| Compound | System | Theory | Remark | Ga 2p XPS binding energy shift vs. the mean over Ga atoms in the defect-free film [eV] |
|---|---|---|---|---|
| amorphous InGaZnO4 (cooled at 270 K/ps) | Ga atom (neighbours O at 1.85, 1.87 and 1.92 Å; H at 1.57 Å; nearest metal Zn at 3.04 Å; 1.57 Å from the defect) at an O vacancy holding two H (charge +2; as one H on metal and a hydroxyl; the missing O was bonded to 2 In and 1 Ga; nearest metals Ga at 1.8 Å, In at 2.4 Å, Zn at 2.9 Å, In at 3.0 Å and In at 3.7 Å) | LAK ΔSCF on r2SCAN geometries | not checked against measurements; a learned potential made the glass; without the cell's charged background, about 0.2 eV higher per unit of positive charge | 0.18 |